sodium diselenide (No. 194)
functional: HSE06
computed band gap: 1.42 eV

NaBaBi (No. 189), start: HSE06
functional: GW (G0W0 from HSE06)
computed band gap: 1.30 eV

BeMn2O4 (Pnma)
functional: r2SCAN+U
computed band gap: 1.16 eV

La5Co19 (No. 166)
functional: r2SCAN
computed band gap: 0.00 eV

BaSn(SO4)2 (No. 1), no spin
functional: PBE
computed band gap: 4.37 eV

Li3MgCd2P3 (No. 156)
functional: HSE06
computed band gap: 1.87 eV

Re4As6S3 (No. 160)
functional: HSE06
computed band gap: 0.17 eV

La2ScGaO6 (No. 14)
functional: r2SCANh
computed band gap: 5.87 eV